4H-silicon carbide, Al_Si–Be_Si by HSE (remark: shallow levels aren't counted) => maximum stable defect charge q 0 e, minimum stable defect charge q -3 e
wurtzite GaN in P63mc, F on N's site next to O on N's site by HSE (remark: shallow levels aren't counted) => maximum stable defect charge q 3 e, minimum stable defect charge q 1 e